Computed values

formula; symmetry; theory; result
orthorhombic Ta₂WC₂; Immm; DFT (r2SCAN); "density 15.35 g/cm³; energy above competing phases 107 meV/atom; cohesive energy 8.27 eV/atom; states at Fermi level 0.29 per eV per atom"
monoclinic Zn₁₈Ga₃Al₂₀As₁₉S₂₀; Cm; r²SCANh; net moment 0.00 μB/atom
Zr3Ge2AsSeS2; P4/nmm; DFT (r2SCAN); "density 6.35 g/cm³; energy above competing phases 48 meV/atom; cohesive energy 5.26 eV/atom; states at Fermi level 0.24 per eV per atom"
rhombohedral Na₂Sr₄Be₅Si₅; R3m; r²SCAN+rVV10; energy of formation -0.23 eV/atom
PdHf8C4Br8; P3m1; DFT-PBEsol; volume 19.8 Å³/atom
Gd3LuMgSi3O13; P63; hybrid DFT (HSE06); "calculated least direct gap 6.11 eV; density 6.37 g/cm³; energy above competing phases 32 meV/atom"
orthorhombic Y₂Cu₂O₅; Pna2₁; r²SCAN+U+rVV10; bulk modulus 131 GPa
inverse perovskite La₃SnN; -; r²SCAN+rVV10; "shear modulus 46 GPa; Young's modulus 115 GPa"
hexagonal MnPtGe; P-62m; DFT (r2SCAN); "shear modulus 43 GPa; Young's modulus 118 GPa"
orthorhombic SrLaTa₄N₈; Amm2; DFT (r2SCAN); calculated band gap 0.00 eV
hexagonal Hf₃Zr₇TlC₉Sb; P-6m2; DFT (r2SCAN); net moment 0.00 μB/atom
hexagonal TiTa₂AlB₄; P6₃/mmc; DFT (r2SCAN); energy of formation -0.75 eV/atom